DFT results

According to r²SCAN, a neutral missing N atom in orthorhombic GeMgN₂ [Pna2₁] (in the nitrogen-rich limit) has a defect formation energy of 3.50 eV. According to r2SCAN+rVV10, a neutral missing Sn atom in K₂Pt₂Sn [Immm] (in the tin-rich limit) has a defect formation energy of 2.30 eV. According to r²SCAN, a neutral missing Se atom in AsSc₄Se₄ [I4/m] (in the selenium-rich limit) has a defect formation energy of 4.41 eV. According to r²SCAN, a neutral missing N atom in Hf₄N₄Sc [I4/m] (in the nitrogen-rich limit) has a defect formation energy of 3.95 eV. According to HSE, a neutral missing O atom in thortveitite-type O₇Sc₂Si₂ (in the oxygen-rich limit) has a defect formation energy of 5.42 eV. At the r²SCAN level, a neutral missing O atom in AlIn₃O₆ [Ia3̄] (in the oxygen-rich limit) shows a defect formation energy of 4.25 eV. At the r2SCANh level, a neutral missing O atom in MgO₆Sr₂Te [C2/m] (in the oxygen-rich limit) shows a defect formation energy of 3.86 eV. According to r2SCAN+rVV10, a neutral missing Te atom in PbSn₃Te₄ [Pm3̄m] (in the tellurium-rich limit) has a defect formation energy of 2.12 eV.